Calculated properties

Task: estimate the WC result for a slab cut parallel to the (0001) plane of Pt₂In₃ (thickness ~11 Å, Ga replacing the outermost In atoms).
Answer: electronic density of states near the Fermi level (within about 0.2 eV) 0.339 states/eV per atom

Q: What does LDA give for a slab cut parallel to the (001) plane of Au₂Cu₃Al₂ (thickness: approx. 13 Å, indexing: ordered cell, substitution: Si for outermost Al)?
A: The electronic density of states near the Fermi level (within about 0.2 eV) is 0.413 states/eV per atom.